Simulation summary

Cr3Ir5 intermetallic (space group Amm2) by DFT (r2SCAN) => logarithmic derivative of the magnetic moment with respect to volume 2.18, bulk modulus B 259 GPa
francium rubidium tantalum telluride (Fr2RbTaTe4) (space group I-42m) by r2SCAN+rVV10 => dE_g/dP -53.1 meV/GPa, calculated bandgap volume deformation potential αV 0.67 eV, calculated dE_g^dir/d ln V 0.67 eV, bulk modulus B 12.6 GPa
CuLi4At5 (space group R3m) by r2SCAN+rVV10 shifted to the HSE06 gap => calculated E_onset − Eg 0.01 eV, photon energy at which the direct absorption coefficient reaches 10 μm⁻¹ 4.52 eV, absorption coefficient at 589 nm from direct transitions 0.00 per μm, ideal solar cell efficiency η (thickness L = 0.5 μm, direct absorption) 12.4 %
magnesium iron germanide (Mg2FeGe2) (space group C2/m) by DFT (r2SCAN) => Fermi-level DOS projected onto Fe 3d orbitals (per eV per Fe atom) 0.75, Fermi-level DOS projected onto Ge 4s orbitals (per eV per Ge atom) 0.024, Fermi-level DOS projected onto Ge 4p orbitals (per eV per Ge atom) 0.25
yttrium aluminum telluride (Y6AlTe2) (space group P-62m) by r2SCAN+rVV10 => DOS at the Fermi level (SOC included) 0.76 per eV per atom
K2MnP2O8 (space group P-3) by r2SCAN+U => hull distance 0.0 meV per atom, mass per unit volume 2.94 g/cc
Sr2Ir2In intermetallic (space group Immm) by DFT (r2SCAN) => spectral position of the reflectivity minimum 430 nm, reflectivity at the dip 39 %
Ca2PtSn (space group P21/m) by DFT (r2SCAN) => elastic modulus c11 85.1 GPa, elastic modulus c12 50.5 GPa, elastic modulus c13 35.1 GPa, elastic modulus c22 74.9 GPa, elastic modulus c23 26.2 GPa, elastic modulus c33 55.2 GPa
barium zinc germanide (BaZnGe) (space group P-6m2) by DFT (r2SCAN) => optical dielectric constant (real part, 633 nm) -1.8, imaginary dielectric function ε2(633 nm) 11
manganese iron germanide (Mn2FeGe) (space group P4/mmm) by DFT (r2SCAN) => σ_abs/V for a small spherical nanoparticle in water at λ = 400–700 nm 14 μm²/μm³, σ_abs/V for a small spherical nanoparticle in water at λ = 700–1350 nm 4.0 μm²/μm³
Ru2Y2Si2C (space group C2/m) by DFT (r2SCAN) => average Bader volume of Y 14.9 Å^3, average Bader volume of Ru 19.6 Å^3, average Bader volume of Si 17.9 Å^3, average Bader volume of C 12.6 Å^3
RhPdSn6 (space group C2/m) by DFT (r2SCAN) => intraband plasma frequency 4.11 eV, rms Fermi velocity ⟨v_F²⟩^(1/2) 7.49 ×10⁵ m/s, ρ0λ product 22.8 ×10⁻¹⁶ Ω m², lowest free-carrier plasma energy 4.07 eV, ħω_p (max) 4.19 eV, ρλ along the most favorable axis 21.0 ×10⁻¹⁶ Ω m²
Hf2TiRh intermetallic (space group P4/mmm) by DFT (r2SCAN) => interband part of Im ε(ω) at a photon energy of 0.5 eV 46, interband part of Im ε(ω) at a photon energy of 0.75 eV 26, interband part of Im ε(ω) at a photon energy of 1 eV 29, interband part of Im ε(ω) at a photon energy of 1.25 eV 32, interband part of Im ε(ω) at a photon energy of 1.5 eV 31, interband part of Im ε(ω) at a photon energy of 2 eV 24
C13H11NSSe (space group P-1) by r2SCAN+rVV10 => energy spacing of the two uppermost valence bands 0.05 eV
molybdenum oxide (MoO3) (space group Cmcm) by r2SCAN+rVV10 => avg. Bader charge (Mo) 2.85 e, avg. Bader charge (O) -0.95 e
C12H6N4 (space group C2/c) by r2SCAN+rVV10 => energy spacing of the two uppermost valence bands 0.26 eV
copper vanadium oxide (Cu2VO5) (space group Pnnm) by DFT (r2SCAN) => average Bader volume of Cu 9.5 Å^3, average Bader volume of V 7.6 Å^3, average Bader volume of O 14.3 Å^3
K2NaGaSb2 (space group Ibam) by r2SCAN+rVV10 => n(K 3p) per atom summed over filled states 6.0, VBM-referenced center of mass of the occupied K 3p partial DOS -14.76 eV, n(Ga 4s) per atom summed over filled states 1.2, VBM-referenced center of mass of the occupied Ga 4s partial DOS -6.26 eV, n(Ga 4p) per atom summed over filled states 2.0, n(Sb 5s) per atom summed over filled states 1.6
scandium magnesium oxide (Sc2MgO) (space group R-3m) by DFT (r2SCAN) => elastic modulus c11 180 GPa, elastic modulus c12 34.8 GPa, elastic modulus c13 36.2 GPa, elastic modulus c33 157 GPa, elastic modulus c44 31.9 GPa, elastic modulus c14 30.5 GPa
WP3O9 (space group Cc) by r2SCAN+U => W atomic magnetic moment μ(W) 1.53 Bohr magnetons
CsRe3O6F10 (space group P-1) by DFT (r2SCAN) => elastic modulus c45 0.9 GPa, elastic modulus c46 -0.2 GPa, elastic modulus c56 0.6 GPa
AgYTe2O8 (space group I-4) by hybrid DFT (HSE06) => calculated smallest valence-to-conduction band separation at the same k-point 2.51 eV, calculated band gap with SOC 2.02 eV, calculated minimum vertical band gap in the presence of SOC 2.31 eV
CdHgPBr (space group Pmma) by r2SCAN+rVV10 => minimum mercury–phosphorus bond distance d_min 2.40 Å, minimum cadmium–phosphorus bond distance d_min 2.51 Å, minimum cadmium–bromine bond distance d_min 2.72 Å
Sb16Te3 (space group R-3m) by r2SCAN+rVV10 => worst-axis ρ0λ 236 ×10⁻¹⁶ Ω m²